Calculated properties

With AM05, we obtain for Sc2Zn (space group I4/mmm, no. 139) a density of states within about 0.2 eV of the Fermi level of 1.344 states/eV per atom and a mean Fermi velocity of 1.897 10⁵ m/s.